Computed values

Crystal; Symmetry; Case; Functional; Result
tetragonal PbTiO3; P4mm, #99; vanadium-on-Pb substitution; HSE; "r_min(V–O), charge state q = -1 1.98 angstrom; V displacement from the ideal lattice site, charge state -1 0.92 angstrom"
hafnon (HfSiO4); -; vanadium-on-Si substitution; DD-RSH-CAM; "r_min(V–O), charge state q = -2 1.90 angstrom; V displacement from the ideal lattice site, charge state -2 0.00 angstrom; r_min(V–O), charge state q = -3 1.90 angstrom; V displacement from the ideal lattice site, charge state -3 0.04 angstrom"